| Crystal | Symmetry | Theory | Remark | Magnetic moment [μB per atom] |
|---|---|---|---|---|
| Al1 La1 O3 | R-3, #148 | r²SCAN | - | 0.00 |
| Co4 Ge1 Sc2 Sn1 | P4/mmm, #123 | PBEsol | - | 0.26 |
| BiCuTiO4 | P3 | r2SCAN+rVV10 | - | 0.00 |
| Ca1 Cs2 Te2 | Ibam, #72 | r²SCAN | - | 0.00 |
| Mo2 Os5 Th3 | P4/mmm, #123 | r²SCAN | - | 0.00 |
| Al1 Ir1 Mn1 | I4/mmm, #139 | r²SCAN | - | 0.00 |
| Al1 C4 Ti8 | I4/m, #87 | r²SCAN | - | 0.00 |
| B3 Re6 Zr1 | P63mc, #186 | r²SCAN | - | 0.00 |
| N1 Ti8 | Fm-3m, #225 | r²SCAN | the magnetic order is undecided | 0.00 |
| Ru2 Ti1 | P21/m, #11 | r²SCAN | - | 0.00 |
| Bi1 C1 Ga1 O5 | Pnma, #62 | r2SCAN+rVV10 | - | 0.00 |
| Al2 S5 Sr1 Zn1 | P21, #4 | r²SCAN | - | 0.00 |
| K4 Nb4 O24 Sr4 Tc3 Ti1 | P-43m, #215 | r²SCAN | the magnetic order is undecided | 0.07 |
| Ga3 Ge2 Mg4 Mn3 | P-6m2, #187 | r²SCAN | - | 0.00 |
| As3 Au1 Si1 Sn2 | Pc, #7 | r2SCAN+rVV10 | - | 0.00 |
| Dy2ScGe2 | P4/mbm | r²SCAN | 4f moments left out | 0.10 |
| Co2 O5 Sb2 | Pmn21, #31 | r2SCAN+U+rVV10 | - | 0.00 |
| Mo4CH2 | Pbam, #55 | PBEsol | - | 0.00 |
| Co5 P2 Si1 | Amm2, #38 | r2SCAN+rVV10 | - | 0.00 |
| Ti2CO2 | Cm | r2SCAN+rVV10 | - | 0.00 |
| Li1 N2 P1 | P41212, #92 | r²SCAN | - | 0.00 |
| Au1 B1 Ni1 | Pmmm, #47 | r²SCAN | - | 0.00 |
| Ga2 Ge2 Ta1 | Pn-3m, #224 | r²SCAN | - | 0.00 |
| Mg1 O3 Si1 | P63/mmc, #194 | r²SCAN | - | 0.00 |